compound  theory  remark  result
a single Na adatom on Mo(100)  transition-state theory on PBEsol  the same calculation in r2SCAN+rVV10 missed its lab check on barriers  k$_{hop}$ per path along the easiest direction (T = 25 °C) 1.9e+10 s⁻¹; k$_{hop}$ per path along the easiest direction (T = 100 °C) 4.7e+10 s⁻¹
one Mn atom adsorbed on the Ti(0001) slab with an applied equibiaxial tensile strain of 3%  transition-state theory on PBEsol  not checked against measurements; a lower route may have been missed; functionals disagree on its spin  k$_{hop}$ per path along the easiest direction (T = 25 °C) 4.4e+07 s⁻¹; k$_{hop}$ per path along the easiest direction (T = 100 °C) 3.9e+08 s⁻¹; k$_{hop}$ per path along the easiest direction (T = 250 °C) 4.8e+09 s⁻¹; k$_{hop}$ per path along the easiest direction (T = 400 °C) 1.9e+10 s⁻¹
Ir on 1L 1T-SnS$_{2}$ (one adsorbed atom)  transition-state theory on HSE06//r2SCAN+rVV10  the same calculation in r2SCAN+rVV10 missed its lab check on barriers; the prefactor is assumed, and may be tenfold off  k$_{hop}$ per path along the easiest direction (T = 25 °C) 1.3e-27 s⁻¹; k$_{hop}$ per path along the easiest direction (T = 100 °C) 1.6e-19 s⁻¹; k$_{hop}$ per path along the easiest direction (T = 250 °C) 2.7e-10 s⁻¹; k$_{hop}$ per path along the easiest direction (T = 400 °C) 3.8e-05 s⁻¹
a single H adatom on Os(0001)  transition-state theory on RPBE with r2SCAN+rVV10's prefactor  the same calculation in r2SCAN+rVV10 missed its lab check on barriers; only a scale, as the barrier is under 3 kT  k$_{hop}$ per path along the easiest direction (T = 250 °C) 1.7e+12 s⁻¹; k$_{hop}$ per path along the easiest direction (T = 400 °C) 2.9e+12 s⁻¹
a single Mg adatom on Ag(111)  transition-state theory on RPBE with r2SCAN+rVV10's prefactor  the same calculation in r2SCAN+rVV10 missed its lab check on barriers; only a scale, as the barrier is under 3 kT  k$_{hop}$ per path along the easiest direction (T = 25 °C) 5.8e+11 s⁻¹; k$_{hop}$ per path along the easiest direction (T = 100 °C) 7.4e+11 s⁻¹; k$_{hop}$ per path along the easiest direction (T = 250 °C) 9.9e+11 s⁻¹; k$_{hop}$ per path along the easiest direction (T = 400 °C) 1.2e+12 s⁻¹
isolated Zn atom on a single MoSe$_{2}$ layer  transition-state theory on rev-vdW-DF2 with r2SCAN+rVV10's prefactor  the same calculation in r2SCAN+rVV10 missed its lab check on barriers; only a scale, as the barrier is under 3 kT  k$_{hop}$ per path along the easiest direction (T = 25 °C) 5e+11 s⁻¹; k$_{hop}$ per path along the easiest direction (T = 100 °C) 5.6e+11 s⁻¹; k$_{hop}$ per path along the easiest direction (T = 250 °C) 6.4e+11 s⁻¹; k$_{hop}$ per path along the easiest direction (T = 400 °C) 6.8e+11 s⁻¹
a single Cu adatom on Cu(100) with Zr in a quarter of its top layer  transition-state theory on RPBE with r2SCAN+rVV10's prefactor  not checked against measurements; a lower route may have been missed; the adatom is metastable, as it's lower once it enters or rearranges the surface; the adatom is partly embedded, or the surface buckles under it; the added element's arrangement is assumed  k$_{hop}$ per path along the easiest direction (T = 25 °C) 740 s⁻¹; k$_{hop}$ per path along the easiest direction (T = 100 °C) 75000 s⁻¹; k$_{hop}$ per path along the easiest direction (T = 250 °C) 1.4e+07 s⁻¹
a single Fe adatom on monolayer 1T-PtSe2  transition-state theory on rev-vdW-DF2 with r2SCAN+rVV10's prefactor  the same calculation in r2SCAN+rVV10 missed its lab check on barriers  k$_{hop}$ per path along the easiest direction (T = 25 °C) 3000 s⁻¹; k$_{hop}$ per path along the easiest direction (T = 100 °C) 200000 s⁻¹; k$_{hop}$ per path along the easiest direction (T = 250 °C) 2.4e+07 s⁻¹; k$_{hop}$ per path along the easiest direction (T = 400 °C) 3.4e+08 s⁻¹
isolated Mn adatom on monolayer-H-covered diamond(111), one H bonded to each top C atom  transition-state theory on rev-vdW-DF2  the same calculation in r2SCAN+rVV10 missed its lab check on barriers; the prefactor is assumed, and may be tenfold off; only a scale, as the barrier is under 3 kT  k$_{hop}$ per path along the easiest direction (T = 25 °C) 6.2e+12 s⁻¹; k$_{hop}$ per path along the easiest direction (T = 100 °C) 7.8e+12 s⁻¹; k$_{hop}$ per path along the easiest direction (T = 250 °C) 1.1e+13 s⁻¹; k$_{hop}$ per path along the easiest direction (T = 400 °C) 1.4e+13 s⁻¹
lone W adatom on 1.5% biaxially compressed Al(111)  transition-state theory on PBEsol  not checked against measurements; the adatom is metastable, as it's lower once it enters or rearranges the surface; the prefactor is assumed, and may be tenfold off; only a scale, as the barrier is under 3 kT  k$_{hop}$ per path along the easiest direction (T = 250 °C) 6e+11 s⁻¹; k$_{hop}$ per path along the easiest direction (T = 400 °C) 1.5e+12 s⁻¹
a single Pd adatom on monolayer 1T-PtS2  transition-state theory on rev-vdW-DF2 with r2SCAN+rVV10's prefactor  the same calculation in r2SCAN+rVV10 missed its lab check on barriers; only a scale, as the barrier is under 3 kT  k$_{hop}$ per path along the easiest direction (T = 25 °C) 7.3e+10 s⁻¹; k$_{hop}$ per path along the easiest direction (T = 100 °C) 1.2e+11 s⁻¹; k$_{hop}$ per path along the easiest direction (T = 250 °C) 2.2e+11 s⁻¹; k$_{hop}$ per path along the easiest direction (T = 400 °C) 3e+11 s⁻¹
single Pt adatom on monolayer h-BN  transition-state theory on PBEsol with r2SCAN+rVV10's prefactor  the same calculation in r2SCAN+rVV10 missed its lab check on barriers  k$_{hop}$ per path along the easiest direction (T = 25 °C) 0.084 s⁻¹; k$_{hop}$ per path along the easiest direction (T = 100 °C) 40 s⁻¹; k$_{hop}$ per path along the easiest direction (T = 250 °C) 44000 s⁻¹; k$_{hop}$ per path along the easiest direction (T = 400 °C) 2.1e+06 s⁻¹